DFT results

Within DFT-HSE06, Na6AsPS8 [Pm] (+2% uniaxial strain along [001]) is found to have a computed smallest direct gap of 3.418 eV.
Within SevenNet-l3i5 (machine-learned potential), Nb5Mo4Fe [P4/mmm] is found to have a bulk modulus of 204 GPa.
PbGeSe2 [R-3m] was studied in PET-OMAD-S (machine-learned potential), where its formation energy equals -0.37 eV per atom.
FeCoMn4 [P21/m] was studied in DFT-r2SCAN (remark: doubtful), where its density of states within about 0.4 eV of the Fermi level equals 0.698 states/eV per atom, its spin polarisation near the Fermi level equals -24.75 % and its largest spin moment on one atom equals 3.864 μB.